Calculated properties

formula & symmetry & functional & ΔE_f [eV/atom] \\
\hline
monoclinic Ti5MnC6 & C2/m & r²SCAN & -0.8 \\
tetragonal Sr2MnSbO6 & I4/m & r2SCAN+U & -2.5 \\